First-principles data

NbPdSi (110) (Pnma), 9.7 Å thick film | r2SCAN+rVV10 | work function 4.24 eV
Al₉TaTi₂ (100) (C2/m), 20.5 Å thick film | DFT (r2SCAN) | work function 4.29 eV
InCu3Au4Sn4 (C2/m), (100) surface, 6.6 Å film | DFT-PBEsol (remark: doubtful: the k-mesh, or the interpolation on it, may be too coarse) | work function 4.37 eV
AlNi₃U₂ (101̄0) (P6₃/mmc), 8.9 Å thick film | DFT (r2SCAN) (remark: doubtful) | work function 3.20 eV
Au₄MgTi (110) (P4/mmm), 7.2 Å thick film | MS1 | work function 4.51 eV
C₄Mo₂NbTi (010) (C2/m), 6.1 Å thick film | DFT (r2SCAN) | work function 4.04 eV
CaGa₃Zn (100) (I4̄m2), 8.3 Å thick film | DFT-PBEsol | work function 3.95 eV
Au₄CuGa (010) (Cmmm), 16.3 Å thick film | vdW-DF-C09 | work function 4.87 eV
Ga₂InRhSc₄ (101̄0) (R3̄m), 5.5 Å thick film | hybrid DFT (HSE06) | work function 3.51 eV
Bi₂PdSn₃Sr₃ (101̄0) (P6̄2m), 21.2 Å thick film | r2SCAN+SOC | work function 2.78 eV
Fe₂RuZr₃ (101) (P4/mmm), 12.0 Å thick film | DFT-PBEsol | work function 3.76 eV
Ge₂LaPt (001) (Cmcm), 4.4 Å thick film | HISS | work function 4.13 eV
CrHf₂N₄Ti (100) (I4̄m2), 6.6 Å thick film | hybrid DFT (HSE06) | work function 2.38 eV
InPd (001) (P2₁3), 10.4 Å thick film | DFT (LDA) | work function 4.64 eV
Cr₆W₇ (101̄1) (R3̄m), 12.4 Å thick film | DFT (r2SCAN) | work function 4.50 eV
Ag₅Zr₃, (110) surface slab, ≈7 Å thick, Ag → Zn substitution at the outermost Ag sites | DFT-PBEsol | work function 4.03 eV
CN₅Nb₄Ta₂ (100) (C2/m), 16.9 Å thick film | hybrid DFT (HSE06) | work function 3.64 eV
C₄HfZr₄ (100) (I4/m), 11.1 Å thick film | DFT-PBEsol | work function 3.30 eV
GaRu₅Ti₄ (110) (P4/mmm), 8.6 Å thick film | HSE12s | work function 4.52 eV
Al₅CoCu₄ (010) (C2/m), 6.0 Å thick film | HISS | work function 4.66 eV
S₃TaTeW, bismuth incorporated on the tellurium sublattice in a sheet, sublattice concentration 1/6 | DFT (r2SCAN) (remark: doubtful) | work function 5.77 eV
InGa2Sb3 (C2221), (110) surface, 12.0 Å film | r2SCAN-L | work function 4.19 eV
Ge₃NiPt₅ (010) (Amm2), 5.8 Å thick film | hybrid DFT (HSE06) | work function 5.04 eV
Ag₃W₅ (010) (Immm), 11.3 Å thick film | hybrid DFT (HSE06) | work function 4.97 eV
AgCaGaMg (110) (F4̄3m), 7.3 Å thick film | vdW-DF3-opt2 | work function 3.75 eV
At₃La, selenium incorporated on the astatine sublattice (2-fold site) in a sheet, sublattice concentration 1/24 | SOGGA (remark: doubtful) | work function 5.41 eV
AlC₂Nb₄P (112̄0) (P6̄m2), 4.8 Å thick film | BEEF-vdW | work function 4.12 eV
HfS₂Se₂V, indium incorporated on the vanadium sublattice in a sheet, sublattice concentration 1/6 | hybrid DFT (HSE06) | work function 6.38 eV
GeHfMo (100) (Pnma), 13.9 Å thick film | rMS-RPBEl | work function 3.03 eV
GeHfNi (100) (Pnma), 12.9 Å thick film | SG4 | work function 4.51 eV
AlIn₂Sb₃ (100) (Pmmn), 12.5 Å thick film | DFT-PBEsol | work function 4.24 eV
AlCuNbNi (110) (F4̄3m), 8.5 Å thick film | MGGAC | work function 4.72 eV